The 193Ir nuclear gamma resonance (NGR) spectrum of GaInIrCa in C2/m was studied in r²SCAN, where its isomer shift against Ir metal (Ir) equals 0.61 mm/s.